Calculated properties

Hf substituting for Zr at the 180° domain wall on (100) in ferroelectric orthorhombic (Pca2_1) Hf0.5Zr0.5O2, tetragonal pattern unchanged across the wall, polar layers unshifted, cations ordered in alternating planes ⊥ c, charge q = 0, defect position (0.5, 0, 0.5) in nonpolar parent-cell coordinates, wall area 51 Å²/defect, non-crossing wall motion (each O stays in its own cation tetrahedron) | LDA on r2SCAN+rVV10 geometries (remark: not checked against measurements; depends on the cell's width) | barrier for the same area of wall without the defect 0.293 eV
CF_ad → C_ad + F_ad on the (0001) surface of Ru | optB88-vdW//rev-vdW-DF2 (remark: the same calculation in rev-vdW-DF2 missed its lab check) | activation barrier from the adsorbed reactant 0.95 eV
MoOCl4 adsorbed at the fluorinated (0001) face of α-Al2O3, 15.3 bridging F per square nanometre, coverage 0.73 × 10¹⁴ cm⁻², molecular state | HSE06-D3//r2SCAN+rVV10 (remark: not checked against measurements) | adsorption energy (negative if bound) -0.66 eV
Si in Fd-3m, interstitial C at the Lomer edge dislocation, Burgers vector 1/2⟨110⟩, line along ⟨110⟩, glide plane (001), core structure: 5/7 ring, one defect per 15.4 Å of line | dielectric-dependent r2SCAN hybrid on r2SCAN geometries (remark: the same calculation in r2SCAN missed its lab check; the crystal between the cell's cores is strongly sheared) | binding energy to the dislocation (positive if they attract, charge 0) 1.82 eV
the gas-phase reaction HfCl3(NEt2) → HfCl3 + NEt2 | CCSD(T)//PBE0-D3(BJ) (remark: not checked against measurements) | bond dissociation enthalpy at 298 K 411.4 kJ/mol
grain boundary diffusion of Ni along the Σ5 (310)[001] symmetric tilt grain boundary in fcc Al | PBEsol (remark: the same calculation in r2SCAN missed its lab check) | segregation energy from its most stable site in bulk Al (negative if bound) -0.95 eV
an isolated pair of neutral Tc and Lu atoms, lowest electronic state found, positive if the Lu end is positive | scalar-relativistic r2SCAN | dipole moment (0.8 Å apart) -0.07 D | dipole moment (0.9 Å apart) -0.56 D | dipole moment (1 Å apart) -0.76 D | dipole moment (1.1 Å apart) -0.66 D | dipole moment (1.2 Å apart) -0.34 D | dipole moment (1.3 Å apart) 0.11 D
oxygen vacancy near the a-HfO2/a-SiO2 interface, 2.0 Å into the amorphous HfO2 from interface 1, total charge 0, reaction: among the atoms of the O vacancy + H2, a step that breaks Hf-H, Hf-O, Hf-H, Hf-O, Hf-O and Hf-H and forms Hf-O, Hf-H, Hf-O, Hf-O, Hf-O, Hf-O, Hf-H, Hf-H and O-Si | HSE06 (remark: one path at one site in one model; a more direct path may be much lower; may include a change elsewhere in the stack; not checked against measurements) | reverse barrier 0.63 eV
B incorporated in place of trivalent Si (bonded to three Si) near the interface of the HfO2/Si(001) stack, d = 0.6 Å into Si, interface 1: upper Si(001)/HfO2 | TASK (remark: one site in one model; the same calculation in HSE06 missed its lab check) | transition level above valence band of Si (0/-1) 0.73 eV
outward diffusion of B at the Mo(110) surface, 1.8 B atoms/nm², from its most stable site 2.15 to 4.3 Å deep to that up to 2.15 Å deep | r2SCAN+rVV10 + harmonic transition-state theory on rescaled rev-vdW-DF2 geometries and vibrations (remark: not checked against measurements) | log10 of the rate constant in s⁻¹ (200 °C) 2.6 | log10 of the rate constant in s⁻¹ (300 °C) 4.5 | log10 of the rate constant in s⁻¹ (400 °C) 5.9
amorphous SiO2 with 4.1 OH per nm², reaction [C2H3O2]* + Zr(NMe2)4 → NMe2* + [C2H3O2]Zr(NMe2)3 (Zr(NMe2)4 = tetrakis(dimethylamido)zirconium) at a full inhibitor layer of acetic acid (bound by AcOH + OH* → C2H3O2* + H2O; 3.4 per nm²), less one molecule per cell,, 1.45 nm² cell, gas at 10 Pa | transition-state theory on ωB97M-V//r2SCAN+rVV10 (remark: not checked against measurements; an unconfirmed saddle; one patch of a glass that a learned potential made; the slab has a lower form; with estimated vibrations) | log10 of the net rate per site in s⁻¹, ignoring competing reactions (150 °C) 4.0 | log10 of the net rate per site in s⁻¹, ignoring competing reactions (250 °C) 2.6 | log10 of the net rate per site in s⁻¹, ignoring competing reactions (350 °C) 1.4
amorphous InGaZnO4 (a-InGaZnO4), In atom (bonded to 5 O; to 6 O without the defect; 2.65 Å from the defect) at an O vacancy holding one H (charge +1; as H on metal; the missing O was bonded to 2 In and 2 Zn; nearest metals In at 2.0 Å, Zn at 2.2 Å, Zn at 2.2 Å, In at 2.6 Å and Zn at 3.2 Å) | LAK on r2SCAN geometries (remark: such values missed their lab check, which had only other elements; a learned potential made the glass) | quadrupole coupling C_Q of ¹¹⁵In 174 MHz
gas-phase reaction Zr(CH3O)(MeCp)2(CH3) → Zr(CH3O)(MeCp)(CH3) + MeCp | a collision-limit estimate on r2SCAN-D4//PBE0-D3(BJ) with Lindemann falloff (remark: not checked against measurements) | log10 of an upper bound on the rate constant in s⁻¹ (300 °C, in 100 Pa of N2) -10.9
the gas-phase dissociation Zn(OH)(Me-amd) → Zn(OH) + Me-amd, Me-amd: N,N'-dimethylacetamidinato | ωB97M-V//ωB97X-D3(BJ) (remark: not checked against measurements) | bond dissociation energy at 0 K 3.64 eV
copper substituted for indium near the interface of amorphous Al2O3 with the (001) face of bixbyite In2O3, depth into In2O3 (bixbyite) from interface 1: 3.7 Å | HSE06 (remark: one site in one model; this method missed its lab check) | transition level above valence band of bixbyite In2O3 (0/-1) 1.40 eV
amorphous In-Ga-Zn-O (In:Ga:Zn = 2:1:1), In atom (bonded to 4 O and 1 H; to 6 O without the defect; 2.10 Å from the defect) at an O vacancy holding one H (charge +1; as H on metal; the missing O was bonded to 2 In and 1 Ga; nearest metals In at 2.1 Å, In at 2.4 Å, Zn at 2.6 Å, Ga at 2.7 Å and Zn at 3.1 Å) | LAK on r2SCAN geometries (remark: such values missed their lab check, which had only other elements; a learned potential made the glass) | quadrupole coupling C_Q of ¹¹⁵In -203 MHz
amorphous In-Ga-Zn-O (In:Ga:Zn = 2:1:3), In atom (neighbours O at 2.06, 2.16, 2.16, 2.20 and 2.21 Å; nearest metal Zn at 2.99 Å; 4.58 Å from the defect) at an O vacancy (charge +1; the missing O was bonded to 2 In and 2 Zn; nearest metals Zn at 2.0 Å, In at 2.0 Å, In at 2.4 Å, Zn at 2.8 Å and In at 3.4 Å) | HSE06 on r2SCAN geometries (remark: a learned potential made the glass; it may ionize in a larger cell; this form is never the stable one in HSE06) | net s spin on the atom (in its PAW sphere) 0.002 electrons | net p spin on the atom (in its PAW sphere) 0.000 electrons | net d spin on the atom (in its PAW sphere) 0.000 electrons
interstitial proton bonded to nitrogen at a (10-10)-oriented 180° domain wall of wurtzite AlN, IDB* zigzag wall, q = +1, 185 Å² of wall per defect, wall kept planar as it moves | HSE06 on r2SCAN+rVV10 geometries (remark: not checked against measurements) | barrier for the same area of wall without the defect 5.947 eV
Os2Al3 in I4/mmm, No. 139, cell and coordinates from the r²SCAN meta-GGA | r2SCAN + spin-orbit coupling | mean Fermi velocity 5.01 ×10⁵ m/s
Cl/Pt(111) with 1.2 Cl atoms nm⁻² adsorbed on the originally clean surface, A = 0.80 nm² per surface cell | r2SCAN+rVV10 (remark: r2SCAN+rVV10's magnetism here may be an artefact) | number of broken back bonds in the cell 0.0
clean Si(001)-2×1, reaction Si2H6(g) → Si2H5* + H* (dissociative adsorption; Si2H5 goes to the C atom and H to the Si atom) at the two atoms of one dimer (bare Si and bare C), 2.36 nm² cell | transition-state theory on HSE06-D3(BJ)//r2SCAN+rVV10 (remark: r2SCAN+rVV10 missed its lab check on barriers) | log10 of the rate of crossing the barrier in s⁻¹ (from the gas at 1 Torr, per free site, 800 °C) 4.5 | log10 of the rate of crossing the barrier in s⁻¹ (from the gas at 1 Torr, per free site, 1000 °C) 4.1 | log10 of the rate constant of crossing the barrier in s⁻¹ (from the adsorbed state, 400 °C) 11.8 | log10 of the rate constant of crossing the barrier in s⁻¹ (from the adsorbed state, 600 °C) 11.9 | log10 of the rate constant of crossing the barrier in s⁻¹ (from the adsorbed state, 800 °C) 11.9 | log10 of the rate constant of crossing the barrier in s⁻¹ (from the adsorbed state, 1000 °C) 11.9
aqueous conversion of [NbO(NO3)(OH)2(H2O)2] (distorted octahedral, singlet, ligand bound by 1 O) to [NbO(NO3)(OH)2(H2O)2] (pentagonal bipyramidal, singlet, ligand bound by 2 O), ligand, in any protonation state: nitrate | r2SCAN-D4/SMD//B3LYP-D4 with no outer waters (remark: not checked against measurements) | standard Gibbs energy change at 25 °C 9.9 kJ/mol
gaseous InH2(OiPr), name: dihydrido(isopropoxo)indium | ωB97M-V//ωB97X-D3(BJ) | O 2p share of the orbital emptied by vertical ionization 70 % | C 2p share of the orbital emptied by vertical ionization 18 % | In 5p share of the orbital emptied by vertical ionization 5 % | root-mean-square radius of the orbital emptied by vertical ionization 1.4 Å
a-HfO2 (6.7 OH/nm²), reaction O-H* + HfCl4 → O-HfCl3* + HCl at a full inhibitor layer of acetic acid (bound by AcOH + OH* → C2H3O2* + H2O; 6.7 per nm²), less one molecule per cell,, slab cell with a surface area of 1.19 nm² | optB88-vdW//r2SCAN+rVV10 (remark: not checked against measurements; one patch of a glass that a learned potential made) | reaction energy (from the separated reactants to the separated products) -1.05 eV